Computed values

- AlTh₂ [I4/mcm, no. 140]: r2SCAN lattice constant a 7.722 Å, length of lattice vector c 5.683 Å, ρ 9.625 g/cm^3, average nearest-neighbour interatomic distance 3.106 Å, smallest interatomic separation 2.842 Å; vs observed: a = 7.62, c = 5.86 Å (tetragonal, X-ray diffraction), density = 9.67 g/cm³
- AlGaAs₂ [P3m1, no. 156], (112̄0) facet, thickness t = 16.0 Å: HSE06@PBE valence band maximum below the vacuum level 5.47 eV